amorphous InGaZnO4 with a low mass density of 5.53 g cm⁻³, O atom (bonded to 4 In at 2.09 to 2.45 Å), pristine structure from quench run 2 by HSE06 on r2SCAN geometries (remark: such values missed their lab check; a learned potential made the glass) -> ¹⁷O quadrupolar coupling constant C_Q -3.08 MHz